Simulation summary

With DFT-PBEsol, we obtain for Bi1 In1 O6 Sr2 in C2/m (remark: doubtful) a hole conductivity effective mass (directional harmonic mean) of 1.980 m₀.
Calculations on Sc3 Se2 Te2 in C2/m with SevenNet-l3i5 (machine-learned potential) yield a VRH shear modulus G of 22.08 GPa, a polycrystalline Young's modulus (Hill) of 54.63 GPa, a Poisson's ratio from the Hill-averaged bulk and shear moduli of 0.237, a longitudinal acoustic velocity (polycrystalline average) of 3.608 km s⁻¹, a polycrystalline transverse sound velocity of 2.118 km s⁻¹ and a Debye temperature derived from elastic moduli of 234.7 K.